DFT results

Formula  Symmetry  Case  Functional  Remark  Result
wurtzite gallium nitride  -  In_Ga-Fe_Ga pair, charge +1, spin 2, about Cs symmetry, nucleus: Ga with 4 N at 1.93 to 1.99 Å, 3.16 Å from the atom with the most spin, mean of 2 alike  r²SCAN on HSE06 geometries  -  CQ(⁶⁹Ga) 14.7 MHz; Voronoi spin population of the atom 0.009 electrons
single arsenic vacancy near the interface of fully strained In0.5Ga0.5As on (001)-oriented InP  -  in the In0.5Ga0.5As, 9.6 Å away from interface 2, site bonded to 2 gallium and 2 indium atoms  hybrid DFT (HSE06)  one site in one model  total spin magnetization in charge state -1 0.00 Bohr magnetons; minimum cross-vacancy Ga-In distance, q = -1 2.83 angstrom
amorphous mixed oxide of indium, gallium and zinc in the atomic proportions 3:2:1  -  O atom (bonded to 1 In and 2 Ga at 1.89 to 2.18 Å), melt-quench model no. 6, without defects  LAK on r²SCAN geometries  such values missed their lab check; a learned potential made the glass  NQCC C_Q for ¹⁷O 4.07 MHz
pristine C54 TiSi2(001)  -  surface Ti atom (bonded to 8 Si, and to F of the adsorbate; 0.1 Å above the adsorbate-free surface's top heavy atom; one of 3 alike) beside reacted TaF5 (split into F4Ta (on Si and Ti) and F (on Ti)), at a coverage of 0.64/nm²  r²SCAN ΔSCF on r²SCAN+rVV10 geometries  its lab check passed, but had no case like this; the thin slab distorts; the surface is metastable, as it has a lower form; other products may be lower  binding energy offset of the titanium 2p3/2 photoemission peak from the substrate's own peak 0.82 eV; Ti 2p3/2 initial-state shift vs. the substrate line 1.14 eV; ΔBE_final(Ti 2p3/2) vs. substrate peak -0.32 eV
(Na, In) co-doped layered hexagonal ZnO with 4.17% Na and 4.17% In on the cation sites, layers held flat  -  zero stress, one Zn44Na2In2O48 special quasirandom structure (SQS)  DFT (r2SCAN)  the same calculation in HSE06 missed its lab check  calculated Eg (counting any defect levels) 1.27 eV
(Li, Zr) co-doped layered hexagonal GaN with 8.33% Li and 16.7% Zr on the cation sites, layers held flat  -  zero stress, one Ga36Zr8Li4N48 special quasirandom structure (SQS)  r²SCAN+rVV10  -  Bader charge of Ga (average) 1.68 e; Bader charge of Zr (average) 2.33 e; Bader charge of Li (average) 0.88 e; Bader charge of N (average) -1.72 e
amorphous mixed oxide of indium, gallium and zinc in the atomic proportions 2:1:2  -  In atom (bonded to 4 O; 2.78 Å from the defect) at interstitial H (charge -1; as H on metal; nearest metals Zn at 1.6 Å, Ga at 1.8 Å, In at 2.8 Å, In at 3.1 Å and In at 3.3 Å)  DFT (r2SCAN)  such values missed their lab check, which had only other elements; a learned potential made the glass; usually not the lowest form at this charge  indium-115 quadrupolar coupling C_Q 186 MHz; electric field gradient asymmetry parameter 0.53
TaN (tantalum nitride)  P-6m2, #187  Ga in solid solution, chemical-potential range limited by precipitation of the pure elements or by vacancies forming spontaneously, without other compounds as competing phases  RPBE on r²SCAN geometries  not checked against measurements  equilibrium interstitial diffusion activation energy Q in the Ta-rich limit, measured from its lowest-energy site 8.85 eV; equilibrium interstitial diffusion activation energy Q in the N-rich limit, measured from its lowest-energy site 10.74 eV
N_O near the a-HfO2/a-InGa3Zn2O8 interface  -  distance to interface 1 = 2.3 Å, in a-InGa3Zn2O8, nearest neighbors 2 × Ga, 1 × In  hybrid DFT (HSE06)  one site in one model  total spin magnetization in charge state +3 0.00 Bohr magnetons; shortest interatomic distance from the N atom to a bonded neighbour, O, charge state +3 1.390 angstrom; q_IAO(N), charge state +3 -0.12 e
HfZrO4 (HZO)  Pc, #7  H_i-La_Zr pair, polar orthorhombic phase, Hf and Zr in alternate (001) planes, charge -2, C1 symmetry, local vibrational mode: the highest of 3  DFT (r2SCAN)  -  H→D isotope shift of the defect's harmonic vibrational frequency -404.5 cm^-1; harmonic H/D frequency ratio with the defect's H replaced by D 1.395
anatase titanium dioxide  I4_1/amd, #141  point defect Ni_Ti, Q = +1, S = 1/2, point group ~Cs  PBEsol on HSE06 geometries  a lower, rearranged state exists  integrated spin density summed over all Ni sites 0.08 electrons; integrated spin density summed over all O sites 0.95 electrons; integrated spin density summed over all Ti sites -0.03 electrons
dissociation of adsorbed SiH3Cl into adsorbed SiH2Cl and adsorbed H on the Si-terminated (011) surface of MnP-type RhSi (b < a < c setting) precovered with 10.1 F per nm²  -  slab cell with a surface area of 1.58 nm²  r²SCAN+rVV10//rev-vdW-DF2  the same calculation in rev-vdW-DF2 missed its lab check on clean surfaces' barriers; the surface itself rearranges; the layer rearranges into a lower form than its reference; an adsorbed state may be short-lived; the layer has a lower arrangement that the search missed; the saddle has no imaginary mode on a rigid slab; counts from the reactant's rearranged layer; may include a further rebuilding of the surface; the saddle is mainly another motion than the bond's breaking  energy barrier for the surface reaction from the adsorbed initial state 0.05 eV
alpha-quartz silica  -  N_O-B_Si pair, energetically preferred configuration in each charge state  DFT (r2SCAN)  the supercell may bias an open shell's anisotropy; not checked against measurements  lowest principal value of the force dipole tensor at defect charge q = +1, Fermi level at the top of the valence band (positive when it dilates the crystal) -18.8 eV; intermediate principal value of the elastic dipole tensor (positive = expansive) for charge state +1, Fermi level at the VBM -2.6 eV; most positive principal value of the elastic dipole tensor for charge state +1, Fermi level pinned at the VBM (positive for an expansive defect) 9.3 eV
reaction (CH3)2NNH2* → N(CH3)2* + NH2* on Ir(111) precovered with 1.9 hfac per nm²  -  1.61 nm² cell, hfac: hexafluoroacetylacetonate  harmonic transition-state theory on optB88-vdW//rev-vdW-DF2  the same calculation in rev-vdW-DF2 missed its lab check on clean surfaces' barriers; any barrier to entering the layer is left out; may be too fast, as any rise to the separated fragments isn't counted  log10 of the unblocked reaction probability per gas-surface encounter at 300 °C (no blocking by the layer) 0.0
[Au(C2H4NO2)2]+ in water  -  square planar, singlet, ligand bound by 2 amine N and 2 carboxyl O; ligand, in any protonation state: glycinate  B3LYP-D4/C-PCM with no outer waters  -  N–H bond length for the most positively charged H 1.027 angstrom; zero-point energy 375.8 kJ/mol; CN(Au) 4
F segregant at the N-terminated Ir(111)/WC-type TaN(0001) coincidence interface  -  one solute atom per 1.02 nm², with TaN strained 2.7% and 2.7% to fit a 16:13 surface-cell match at 13.9° rotation  DFT (r2SCAN)  not checked against measurements; an idealized interface, with no sites tried inside the TaN; the fracture surfaces are metastable; the host has moments that may be an artifact  free-surface segregation energy of a solute from a substitutional site in bulk Ir to the TaN fracture surface (negative if bound) -7.53 eV
H-decorated B_Si near the (001) Si–Si3N4 interface  -  depth in Si = 3.8 Å, relative to interface 1  hybrid DFT (HSE06)  one site in one model; not checked against measurements  energy gained on binding a free hydrogen atom when the Fermi level lies at the valence band maximum of silicon 2.88 eV; dissociation energy to release a free H atom with the Fermi level at midgap of Si (positive if bound) 2.32 eV; dissociation energy to release a free H atom with the Fermi level at the CBM of Si (positive if bound) 1.76 eV
initially clean SrO-terminated tetragonal SrTiO3(001) slab with 14.9 HF per square nanometre adsorbed  -  removal of one surface atom as H2O(g), 1.21 nm² slab cell  r²SCAN+rVV10  not checked against measurements; a rebuilt layer, which a real surface needn't reach; an upper bound  energy cost of removal at the easiest site found, with any ligands abstracted from the surface 1.05 eV
vacancy-compensated Y-doped Pca2₁ Hf0.25Zr0.75O2, Y on 12.5% of cation sites and vacancies on 3.12% of O sites  -  cell relaxed to zero stress, single Zr21Hf7Y4O62 SQS, all units switched together via the tetragonal structure  DFT-LDA  not checked against measurements; a more distorted form of the stress-free polar phase is lower  energy barrier for polarization reversal 12.1 meV per formula unit; E_reversed − E_initial (dopants fixed in place) -8.4 meV per formula unit; spontaneous polarization Ps (half the switched charge along c) 40.0 μC/cm2
uncovered (0001) face of alpha-phase Al2O3  -  reaction BCl3 → BCl2* + Cl* (dissociative adsorption), in-plane supercell area 1.37 nm²  RPBE//r²SCAN+rVV10  not checked against measurements  adsorption energy before reaction (negative if bound) -0.97 eV
Ni3Si (trinickel silicide)  Pm-3m, #221  point defect Zn_Si  DFT (r2SCAN)  not checked against measurements  solution energy of Zn relative to bulk Zn and bulk Si 1.27 eV
a-Ga-Zn-O (cation ratio Ga:Zn = 2:1)  -  Ga atom (with a share of the trapped electrons; neighbours O at 1.91, 1.92 and 1.94 Å; nearest metal Ga at 2.67 Å; 1.65 Å from the defect) at an O vacancy (charge 0; the missing O was bonded to 2 Ga and 1 Zn; nearest metals Ga at 1.4 Å, Ga at 1.7 Å, Zn at 2.1 Å, Ga at 3.5 Å and Ga at 3.8 Å)  r²SCAN ΔSCF  not checked against measurements; a learned potential made the glass  Ga 2p chemical shift in binding energy, referenced to the average of all Ga sites in the defect-free film -0.24 eV
rutile SnO2(110), initially clean, with 1.6 adsorbed H per nm²  -  reaction 1/2 H2(g) → H(surface), 1.29 nm² slab cell  HSE06//r²SCAN+rVV10  not checked against measurements; electrons probably enter the slab's conduction band, so it's sensitive to the cell and method; sensitive to the slab's thickness  mean ΔE_rxn from zero up to this coverage -0.99 eV
RuCp2 adsorbed on Ge(111), with one H on each top Ge atom  -  molecular adsorption, coverage 0.80 nm⁻²  r²SCAN+rVV10  not checked against measurements  binding energy to the surface (negative if bound) -0.42 eV